DFT results

LaNiRhGa in R3m, No. 160 by r2SCAN → interband imaginary permittivity ε″ at 0.5 eV 73, interband imaginary permittivity ε″ at 0.75 eV 53, interband imaginary permittivity ε″ at 1 eV 29, interband imaginary permittivity ε″ at 1.25 eV 22, interband imaginary permittivity ε″ at 1.5 eV 21, interband imaginary permittivity ε″ at 2 eV 23
LaIr₂Ge in I4₁/amd, No. 141 by r2SCAN → interband imaginary permittivity ε″ at 3 eV 15, interband imaginary permittivity ε″ at 5 eV 9.5